DFT results

crystal & space group & method & remark & energy relative to the composition-weighted average of Cu4Zn2Si2Se5S3 and Cu4Zn2Ge2Se5S3 in their P1 forms [meV atom⁻¹] \\
\hline
ordered Cu2ZnSi0.5Ge0.5Se2.5S1.5 & P1, #1 & AM05 & doubtful: it includes the strain energy of another functional's geometry & -0.741 \\